Simulation summary

HSE06 on r2SCAN+rVV10 geometries predicts that the tetragonal (P42/nmc) phase of ZrO₂ doped with Al on 12.5% of cation sites, with 3.12% of the O sites vacant for charge compensation (clamped to the polar phase's (001) plane at -2% biaxial strain, in its own lowest orientation, one quasi-random Zr28Al4O62 cell) (remark: not checked against measurements; the polar phase is strongly distorted; the tetragonal cell is distorted, and is tetragonal only on average) has a HOMO energy relative to the polar Pca2_1 film, anion-aligned of -0.20 eV and a CBM relative to the polar Pca21 film's CBM, anion-aligned of -0.01 eV.